Computed values

When the (1 0 0) face of monoclinic Al(OH)₂Br·2H₂O (C2/c, no. 15) (outermost layer a half layer of H, subsurface a half layer of H and O, from the bulk band edges) is calculated with r2SCAN+rVV10, the ionization energy is 6.56 eV. We ran hybrid DFT (HSE06) on F on O's site next to a vacancy of La in hexagonal La2O3 (P-3m1) (remark: F_O–v_La can rearrange into a lower defect; a level of F_O(0) may be missing) and found that its Eb for (F_O–Va_La)³⁻ from F_O⁰ + Va_La³⁻ (positive = bound) is 0.41 eV. When a substitutional Tl impurity at the Pb site (Tl_Pb) in α-PbO (P4/nmm, no. 129) is calculated with hybrid DFT (HSE06) (remark: further charges may be stable), the zero-phonon energy for electron capture at a centre of charge 0 is 1.59 eV, the dFC (electron capture, initial charge state 0) is 0.51 eV, the avg. phonon energy (e⁻ capture at q = 0) is 40 meV, the Huang–Rhys factor (lower bound) for electron capture in the 0 charge state is 12.7, the classical CC-diagram barrier to nonradiative electron trapping by a defect of charge 0 is 0.57 eV and the photoluminescence peak energy for radiative recombination of a conduction-band electron with the defect in charge state 0 is 1.08 eV. We ran r2SCAN with HSE06 band edges on a substitutional Mg impurity at the Tm site (Mg_Tm) in monoclinic MoTmO₄F (C2/m, no. 12) (in the growth that favours it most) (remark: further charges may be stable) and found that its energy of defect formation with the Fermi level at the gap centre is 1.36 eV. We ran hybrid DFT (HSE06) on As on the B site complexed with a substitutional C impurity at the As site (As_B–C_As) in c-BAs (remark: As_B–C_As(+1) can rearrange into a lower defect; As_B–C_As(0) can rearrange into a lower defect; As_B–C_As can rearrange into a lower defect) and found that its (+/0) CTL above the VBM is 1.16 eV and its (+/0) CTL below the CBM is 0.67 eV. We ran r2SCAN with HSE06 band edges on a vacant In site (Va_In) in monoclinic W₂InAgO₈ (P2/c, no. 13) (in the growth that favours it most) and found that its formation energy in the +1 charge state with the Fermi level at the valence band maximum is 4.83 eV, its formation energy in the 0 charge state with the Fermi level at the valence band maximum is 4.89 eV, its formation energy in the -2 charge state with the Fermi level at the valence band maximum is 5.61 eV and its formation energy in the -3 charge state with the Fermi level at the valence band maximum is 6.96 eV. We ran r2SCAN+rVV10 on the (1 0 0) face of tetragonal In₂AgAsTe₂ (I4̄m2, no. 119) (outermost layer In2AgAsTe2, subsurface In2AgAsTe2) and found that its calculated Eg(surface) is 0.00 eV. We ran DFT (r2SCAN) on the (103) surface of Sr2Cu2CoO2S2 (I4/mmm) (ending in Sr over Cu, from the bulk band edges) and found that its ionization energy is 3.01 eV. When a substitutional Gd impurity at the Na site (Gd_Na) in double perovskite ScNaCs₂F₆ is calculated with r2SCAN with HSE06 band edges, the unpaired electron count excluding 4f shells at charge +2 is 0.00, the unpaired electron count excluding 4f shells at charge +1 is 1, the unpaired electron count excluding 4f shells at charge 0 is 2 and the unpaired electron count excluding 4f shells at charge -1 is 3. When a substitutional C impurity at the O site (C_O) in α-MgSO₄ (site 8f at 0 0.25 0.06) is calculated with r2SCAN with HSE06 band edges, the zero-phonon energy for electron capture at a centre of charge +1 is 4.54 eV, the dFC (electron capture, initial charge state +1) is 1.22 eV, the avg. phonon energy (e⁻ capture at q = +1) is 113 meV, the Huang–Rhys factor (lower bound) for electron capture in the +1 charge state is 10.9, the classical CC-diagram barrier to nonradiative electron trapping by a defect of charge +1 is 2.25 eV and the photoluminescence peak energy for radiative recombination of a conduction-band electron with the defect in charge state +1 is 3.32 eV. When a vacant Si site (Va_Si) in zircon-type ZrSiO₄ is calculated with DFT (r2SCAN) (remark: the host may rearrange around v_Si(-1); v_Si can rearrange into a lower defect), the (-/4-) CTL above the VBM is 2.06 eV. When rhombohedral NiO₂ (R3̄m, no. 166) is calculated with r2SCAN+U+rVV10, the monolayer thickness between outermost atomic centers is 1.89 angstrom, the lattice strain on going from bulk to free-standing monolayer is -0.2 %, the stacking period per layer in the parent crystal is 4.39 angstrom and the shortest interatomic distance between layers is 2.97 angstrom. We ran hybrid DFT (HSE06) on Ga hopping between interstitial positions in zinc blende BN (+1 charge state) and found that its 3D migration energy barrier Em is 5.46 eV. When a random alloy of Hg0.733Ti0.267Se (F-43m) is calculated with r2SCAN+rVV10 (remark: The cell didn't keep the structure that is given, since its atoms moved up to 1.5 Å from their sites, so its values are those of a distorted form), the site-averaged size of the atomic-sphere spin moment on titanium is 1.01 μB. When a vacant S site (Va_S) in orthorhombic ordered Cd₀.₅Zn₀.₅S (Pna2₁, no. 33) (site 4a at 0.1 0.14 0.61) is calculated with hybrid DFT (HSE06) (remark: further charges may be stable), the (2+/0) CTL above the VBM is 1.47 eV and the (2+/0) CTL below the CBM is 1.21 eV. We ran r2SCAN with HSE06 band edges on the O self-interstitial (Oᵢ) in orthorhombic SnSrO₃ (Cmcm, no. 63) (in the growth that favours it most) (remark: further charges may be stable) and found that its formation energy in the +1 charge state with the Fermi level at the valence band maximum is 1.72 eV, its formation energy in the 0 charge state with the Fermi level at the valence band maximum is 2.98 eV, its formation energy in the -1 charge state with the Fermi level at the valence band maximum is 6.92 eV and its formation energy in the -2 charge state with the Fermi level at the valence band maximum is 10.60 eV.